Simulation summary

| formula | space group | case | method | E_strain [meV/atom] | uniaxial stress (tension positive) [GPa] |
|---|---|---|---|---|---|
| tetragonal Li4SrSe2Br2 | P4/mmm | uniaxially strained by -1.5% along [110] | PET-OMAD-S (machine-learned potential) | 0.714 | -0.613 |